Crystal & System & Functional & Remark & Energy released on binding 3 free H atoms at constant charge +1 [eV] & Energy released on binding 3 free H atoms at constant charge -1 [eV] & E_b(3 H), free-atom reference, positive if bound, E_F at E_V(Si0.75Ge0.25) [eV] & E_b relative to 3 isolated H atoms (E_b > 0 if bound), E_F at the conduction band minimum of Si0.75Ge0.25 [eV] \\
\hline
Si vacancy with added 3 H near the interface of pseudomorphic Si0.75Ge0.25 on Si(001) & 3.4 Å into the Si from interface 1 & HISS & one site in one model; not checked against measurements & 9.59 & 9.46 & 9.61 & 9.22 \\